Simulation summary

| compound | space group | method | volume per atom [Å³ per atom] |
|---|---|---|---|
| CsCoC4O4 | I-4 | r²SCAN | 18.4 |